4H-carborundum [P6_3mc], point defect Cd_Si, at a hexagonal (h) Si lattice site, total spin moment 3 μB in the +1 charge state and 2 μB in the 0 charge state by HSE06 + one-dimensional multiphonon theory (remark: other routes probably dominate; depends on where the coupling is taken; such values missed their lab check badly, and real capture can be far faster) -> direct multiphonon capture cross-section at 300 K (hole capture at charge 0) 1e-17 cm², direct multiphonon capture cross-section at 150 K (hole capture at charge 0) 1.3e-17 cm², direct multiphonon capture cross-section at 450 K (hole capture at charge 0) 9.4e-18 cm², direct multiphonon capture coefficient at 300 K (hole capture at charge 0) 9.3e-11 cm³/s, activation energy of the capture cross-section near 300 K (hole capture at charge 0) -0.01 eV
encounter complex of RhCl3 and SiCl2 preceding the gas-phase insertion that yields Rh(SiCl3)Cl2, singlet state by ωB97M-V//ωB97X-D3(BJ) (remark: not checked against measurements; a ground state's spin is unsure) -> enthalpy at 298 K relative to the separated reactants -133.6 kJ/mol
amorphous In-Ga-Zn oxide (In:Ga:Zn = 1:2:1), O atom (bonded to 1 In and 2 Ga; 3.84 Å from the defect) at interstitial H (charge +1; as a hydroxyl; nearest metals In at 2.5 Å, Ga at 2.5 Å, In at 2.6 Å, Ga at 3.0 Å and Ga at 3.0 Å) by HSE06 on r2SCAN geometries (remark: such values missed their lab check; a learned potential made the glass; includes a lasting rearrangement of the glass) -> quadrupole coupling C_Q of ¹⁷O 4.89 MHz
F/H-terminated GaN(10-10) (one F per surface Ga, one H per surface N), etch step *NH + HBr(g) → Br (on 1 Ga) + *NH-H (HBr splitting its H-Br bond), computational cell spanning 0.99 nm² in the surface plane by rev-vdW-DF2//r2SCAN+rVV10 (remark: not checked against measurements) -> activation barrier (from the adsorbed state) 1.87 eV, transition-state energy (relative to the separated reactants) 1.45 eV, reverse barrier 0.51 eV